Simulation summary

compound	space group	functional	result
Sn3Si4C3	R3m	revTPSS	theoretical band gap 0.00 eV
As4Te3	R-3m	LDA	volume 24.6 Å³ per atom